First-principles data

the gas-phase exchange Pt(CH3)2(cod) + BCl3 = Pt(CH3)(cod)Cl + BCl2CH3 (cod: 1,5-cyclooctadiene) was studied in PBE0-D3(BJ)//ωB97X-D3(BJ) (remark: not checked against measurements; a far lower saddle may exist), where its activation enthalpy at 298 K relative to the separated reactants on the singlet surface equals 10.6 kJ mol⁻¹. Within ωB97M-V/SMD//B3LYP-D4, the aqueous cleavage of the B-N bond of B(NH2)2-NHB(NH2)2 (a cluster model of boron nitride) by H3PO4 (3 further explicit waters, etchant at 1 mol/L, associative path) (remark: this method missed its lab check; probably overstates the barrier, as another protonated group would leave first) is found to have a gas-phase electronic energy term in the Gibbs free energy barrier ΔG‡ at 25 °C of -48.3 kJ mol⁻¹, an implicit solvation contribution to the free energy barrier at 25 °C of 111.5 kJ mol⁻¹, a zero-point energy contribution to the Gibbs free energy of activation at 25 °C of -13.0 kJ mol⁻¹, a thermal enthalpy contribution to the Gibbs free energy of activation at 25 °C of 1.0 kJ mol⁻¹ and a −TΔS‡ at 25 °C of -1.9 kJ mol⁻¹. A pair made of a La vacancy and Si incorporated on the La sublattice in hexagonal La2O3 (charge -1, spin 1/2, about C1 symmetry, nucleus: La with 7 O at 2.35 to 2.67 Å, 2.49 Å from the atom with the most spin, mean of 2 alike) was studied in DD-PBE0 on HSE06 geometries (remark: this charge is never the stable one; the isotropic part lacks core polarization), where its isotropic part of the ¹³⁹La hyperfine tensor equals -29.3 MHz and its b(¹³⁹La) (A∥ = a_iso + 2b) equals 1.82 MHz. Within HSE06 ΔSCF on r2SCAN geometries, a Ga atom (with a share of the trapped electrons; neighbours O at 1.87, 1.91 and 1.96 Å; nearest metal Ga at 2.66 Å; 1.73 Å from the defect) at an O vacancy (charge 0; the missing O was bonded to 1 In and 2 Ga; nearest metals Ga at 1.5 Å, Ga at 1.7 Å, In at 2.2 Å, Ga at 3.5 Å and Ga at 3.6 Å) in amorphous In-Ga-O with In:Ga = 1:5 (remark: not checked against measurements; a learned potential made the glass) is found to have a Ga 2p XPS binding energy shift vs. the mean over Ga atoms in the defect-free film of -0.40 eV.